KTcO(PO4) (space group Cm) / r2SCAN meta-GGA / formation energy from the elements: -2.08 eV atom⁻¹
Pa1 Pt1 Si1 (space group No. 164) / r2SCAN meta-GGA / D_calc: 12.73 g/cm3 / cohesive energy: 6.62 eV atom⁻¹ / DOS at E_F: 0.72 per eV per atom
Lu5 Mn2 O12 (space group No. 12) / GGA-PBE / D_calc: 8.44 g/cm3 / decomposition energy (negative if stable): -18 meV/atom / cohesive energy: 6.38 eV atom⁻¹ / DOS at E_F: 0.43 per eV per atom
Ba1 Cl1 Sb1 Sr1 (space group No. 62) / r2SCAN meta-GGA / D_calc: 4.36 g/cm3 / decomposition energy (negative if stable): 40 meV/atom / cohesive energy: 3.82 eV atom⁻¹
Cl6 Mn1 Ru1 (space group No. 5) / r2SCAN+rVV10 / mean atomic volume: 22.8 Å³ per atom
Fr2LiIr(CN)6 (space group Fm-3m) / r2SCAN+rVV10 / D_calc: 4.41 g/cm3 / decomposition energy (negative if stable): -15 meV/atom
Cd1 Fe1 O3 (space group No. 167) / r2SCAN+U / maximum magnetic moment on an individual atom: 3.73 μ_B / spontaneous magnetization: 0.88 T / abs(P(E_F)): 100 % / energy advantage of parallel spin alignment over the best alternative arrangement: 12 meV per magnetic atom
Na1 P1 Sn1 (space group No. 186) / HSE06 hybrid DFT / calculated E_g (direct): 1.53 eV / D_calc: 3.64 g/cm3 / decomposition energy (negative if stable): 29 meV/atom